Simulation summary

Sr7ScRh8Te8O48 [C2, no. 5] by DFT-r2SCAN => E_form -1.63 eV atom⁻¹
AgAsO3 [R-3, no. 148] by DFT-r2SCAN => E_form -0.99 eV atom⁻¹
MnNiAl2 [I4/mmm, no. 139] by DFT-r2SCAN => E_form -0.42 eV atom⁻¹
CsCl-type MnRh by DFT-r2SCAN => E_form -0.42 eV atom⁻¹